Simulation summary

Compound & Space group & Case & Method & max. long-lived d moment (PM state) [μ_B] & Largest unscreened (instantaneous) d-shell local moment [μ_B] & Quasiparticle mass enhancement \\
\hline
tetragonal Ni$_{7}$Al & I4/mmm & -0.75% biaxial strain in the (100) plane & PBEsol+DMFT & 0.276 & 1.039 & 1.942 \\
tetragonal Ta$_{3}$TiCN$_{3}$ & P4mm & - & PBEsol+DMFT & 0.105 & 1.452 & 1.057 \\